Computed values

* pristine W(110), reaction Hf(NMe2)4 → C8H23HfN4* + H* (by C-H scission; Hf(NMe2)4 = tetrakis(dimethylamido)hafnium) at a full inhibitor layer of diethyl disulfide (bound by Et2S2 → 2 C2H5S*; 2.7 per nm²), less one molecule per cell,, 1.48 nm² of surface per supercell: optB88-vdW//r2SCAN+rVV10 (remark: not checked against measurements; an unconfirmed saddle) transition-state level, with the zero of energy at the separated reactants -0.36 eV, energy barrier with respect to the adsorbed state 0.78 eV, TS energy on the inhibited surface relative to that on the uninhibited surface, each at its best site 2.57 eV
* pristine Cu(110), reaction [C6H5N]H* + Hf(NMe2)4 → [C6H5N]Hf(NMe2)3* + HNMe2 (Hf(NMe2)4 = tetrakis(dimethylamido)hafnium) at a full inhibitor layer of aniline (bound by aniline → C6H6N* + ½ H2; 3.7 per nm²), less one molecule per cell,, 1.08 nm² of surface per supercell: rev-vdW-DF2//r2SCAN+rVV10 (remark: not checked against measurements) transition-state level, with the zero of energy at the separated reactants -0.31 eV, energy barrier with respect to the adsorbed state 0.81 eV, reaction energy before product desorption, relative to the separated reactants -0.35 eV, overall energy change of reaction from isolated reactants to isolated products -0.42 eV
* bare Ru(0001), reaction Ru(tmm)(CO)3 → Ru(tmm)(CO)2* + CO* (Ru(tmm)(CO)3 = tricarbonyl(trimethylenemethane)ruthenium) at a full inhibitor layer of acetone (bound by acetone → C3H5O* + ½ H2; 4.4 per nm²), less one molecule per cell,, 1.57 nm² cell: rev-vdW-DF2//r2SCAN+rVV10 (remark: not checked against measurements; a lower path may exist; from a constrained structure, not a true saddle; the inhibitors move aside, over an unknown barrier; the top may be a constrained point on the way into the layer) transition-state level, with the zero of energy at the separated reactants 0.24 eV, TS energy on the inhibited surface relative to that on the uninhibited surface, each at its best site 3.58 eV
* amorphous HfO2 film surface with an areal OH density of 6.7/nm², reaction [C6H6N]* + Hf(OiPr)4 → OiPr* + [C6H6N]Hf(OiPr)3 (Hf(OiPr)4 = tetraisopropoxohafnium) at a full inhibitor layer of aniline (bound by aniline + OH* → C6H6N* + H2O; 4.2 per nm²), less one molecule per cell,, 1.19 nm² of surface per supercell: ωB97M-V//r2SCAN+rVV10 (remark: not checked against measurements; from a constrained structure, not a true saddle; one patch of a glass that a learned potential made) transition-state level, with the zero of energy at the separated reactants -0.79 eV